Calculations on Ba5Ga2Ge in I4/mcm with r2SCAN meta-GGA yield a number of 5p electrons per barium atom in filled states of 6.0, a band center ε_5p − EF of occupied Ba states of -14.27 eV, a number of 4s electrons per gallium atom in filled states of 1.5, a band center ε_4s − EF of occupied Ga states of -5.65 eV, a number of 4p electrons per gallium atom in filled states of 3.1 and a band center ε_4p − EF of occupied Ga states of -1.18 eV. With r2SCAN meta-GGA, we obtain for CoIrNb₂Sn₂ in Pm a number of 4d electrons per niobium atom in filled states of 4.2, a VBM-referenced center of mass of the occupied Nb 4d partial DOS of -2.00 eV, a number of 3d electrons per cobalt atom in filled states of 7.9, a VBM-referenced center of mass of the occupied Co 3d partial DOS of -1.46 eV, a number of 5d electrons per iridium atom in filled states of 8.0 and a VBM-referenced center of mass of the occupied Ir 5d partial DOS of -2.98 eV.